Simulation summary

| Formula | Symmetry | Case | Functional | Average volume per atom [Å³/atom] |
|---|---|---|---|---|
| ZnSnPbSe$_{3}$ | I4mm | under 3 GPa pressure | DFT-PBEsol | 23.7 |
| AlMoV$_{2}$ | P4$_{2}$/mmc | - | LAK | 14.7 |